First-principles data

c-ZrO$_2$
functional: RPA@r2SCAN
total energy with respect to the P42/nmc structure: 18.88 meV atom⁻¹